Computed values

Co4N [Pm-3m], Fe substituting for Co (12-fold site), 1 in 32; r2SCAN; cell parameter a: 3.706 Å; average distance from the impurity site to the 12 nearest atoms: 2.598 Å; ΔV/V (per-atom volumes): 0.170 %